[r²SCAN] cubic Sr₂HgSn (Fm-3m): volume = 32.7 Å³/atom
[r²SCAN] Ta6Si2O11 (P-3m1): net magnetic moment = 0.00 μB/atom
[r²SCAN+rVV10] cubic Mg₃PbO(210) surface (Pm-3m): work function = 3.40 eV
[r²SCAN] tetragonal OsPtAl₂ (P4/mmm): theoretical band gap = 0.00 eV
[r²SCAN] hexagonal ScS (P6₃/mmc): bulk modulus = 107 GPa
[r²SCAN] orthorhombic Ir₂S₃ (Pbcn): formation energy = -0.51 eV/atom; vs observed: formation enthalpy = -234 kJ/mol
[r²SCAN] tetragonal ReOs₂Al₃Ge₂ (P4mm): formation energy = -0.34 eV/atom
[anisotropic Eliashberg theory in r²SCAN] trigonal Nb₄C₃Br₂ (P-3m1), spin-orbit: if heavy: superconducting temperature by anisotropic Eliashberg theory in r2SCAN, with any correction for spin-orbit coupling = 5.4 K
[r²SCAN] SnP (P-3m1): volume = 25.4 Å³/atom
[r²SCAN+rVV10] orthorhombic ScZrSb₂ (Pmma): shear modulus = 48 GPa, Young's modulus = 121 GPa
[r²SCAN] KLaAlNbO6 (F-43m): formation energy = -3.14 eV/atom
[r²SCAN] InO (I4/mmm): electronic permittivity behind the polarons = 5.25, static permittivity behind the polarons = 10.2
[r²SCAN+U] Na4CrSbO6 (C2), (10-1) surface: ionization energy = 3.73 eV
[r²SCAN with independent particles and HSE06's gap, where absorption reaches 1 per μm] La2Ti2SiO9 (C2/m): photon energy at which absorption reaches 1 per μm = 4.50 eV
[HSE] rhombohedral ScInS₂ (R-3m): theoretical band gap = 0.82 eV
[r²SCAN] monoclinic BaAcC₄ (C2/m): density = 5.51 g/cm³, energy above competing phases = 28 meV/atom, cohesive energy = 6.17 eV/atom, states at Fermi level = 0.19 per eV per atom